* lanthanum nickel iron oxide La4Ni3FeO12 [P-1, triclinic]: r2SCAN+U net spin moment 0.40 μ_B/atom
* zinc nickel oxide ZnNi9O10 [P-1, triclinic]: r2SCAN+U second-order elastic constant C44 98.4 GPa, second-order elastic constant C55 106 GPa, second-order elastic constant C66 110 GPa, second-order elastic constant C14 -4.0 GPa, second-order elastic constant C15 8.0 GPa, second-order elastic constant C16 -12.9 GPa
* Ba-Mg-Ru-Ga compound BaMg2RuGa [P4/mmm, tetragonal]: DFT (r2SCAN) wavelength at the reflectance minimum 650 nm, reflectance at the dip 30 %
* Er2CuGe6 [Amm2]: DFT (r2SCAN) Drude plasma energy ħΩ_p 3.98 eV, root mean square (RMS) electron velocity on the Fermi surface 7.40 ×10⁵ m/s, ρλ 25.0 ×10⁻¹⁶ Ω m², lowest Drude plasma frequency 2.96 eV, maximum plasma energy ħω_p 4.53 eV, best-axis ρλ 21.0 ×10⁻¹⁶ Ω m²
* NbMgSrBaO6 [F-43m, cubic]: DFT (r2SCAN) on-site magnetic moment m_Nb -0.04 Bohr magnetons, on-site magnetic moment m_O 0.17 Bohr magnetons
* La2MgSn2 [P4/mbm]: DFT (r2SCAN) principal component of the electric field gradient at the lanthanum site 5.80 ×10²¹ V/m², (Vxx − Vyy)/Vzz at the La site 0.77, magnitude of the La quadrupole coupling constant 28.9 MHz, highest zero-field quadrupole resonance frequency of the La nuclei 5.80 MHz, principal component of the electric field gradient at the magnesium site -0.04 ×10²¹ V/m², (Vxx − Vyy)/Vzz at the Mg site 0.00
* Hf-Co-Ru compound Hf2Co3Ru [R-3m, rhombohedral]: DFT (r2SCAN) average on-site plus induced spin moment μs per Co 1.39 Bohr magnetons
* In4I3Cl2 [C2/m, monoclinic]: r2SCAN+rVV10 ΔEf -0.70 eV atom⁻¹
* manganese ruthenium silicide MnRuSi [Pnma, orthorhombic]: DFT (r2SCAN) magnitude of the Ru quadrupole coupling constant 32.0 MHz, highest zero-field quadrupole resonance frequency of the Ru nuclei 8.89 MHz, principal component of the electric field gradient at the silicon site 2.81 ×10²¹ V/m², (Vxx − Vyy)/Vzz at the Si site 0.21
* cesium nickel molybdenum selenide Cs2NiMoSe4 [Fddd, orthorhombic]: r2SCAN+rVV10 shifted to the HSE06 gap refractive index n along [100] at λ = 589 nm 3.82, RI at 589 nm (along b) 1.74, c-axis refractive index at 589 nm 2.06
* AuY4Te2S [P2/m, monoclinic]: r2SCAN+rVV10 450 nm reflectance 28 %, 550 nm reflectance 29 %, 633 nm reflectance 32 %, 650 nm reflectance 33 %
* Cs6BrCl5 [C2/m, monoclinic]: r2SCAN+rVV10 principal component of the electric field gradient at the bromine site -0.22 ×10²¹ V/m², (Vxx − Vyy)/Vzz at the Br site 0.09, magnitude of the Br quadrupole coupling constant 1.67 MHz, highest zero-field quadrupole resonance frequency of the Br nuclei 0.837 MHz
* magnesium gold germanide Mg4AuGe [P4/mmm, tetragonal]: DFT (r2SCAN) Au 5d PDOS at EF (states/eV/Au atom) 0.017, Ge 4s PDOS at EF (states/eV/Ge atom) 0.036, Ge 4p PDOS at EF (states/eV/Ge atom) 0.48
* lanthanum palladium gold silicide La2PdAu3Si4 [P-4m2, tetragonal]: DFT (r2SCAN) N(EF) 0.41 per eV per atom
* Ca-Ir-Zn-Ga compound CaIrZnGa [Cmc2_1, orthorhombic]: DFT (r2SCAN) bulk modulus B0 60 GPa
* CoNb2P6O21 [P2_1/c, monoclinic]: r2SCAN+U on-site magnetic moment m_Co 2.65 Bohr magnetons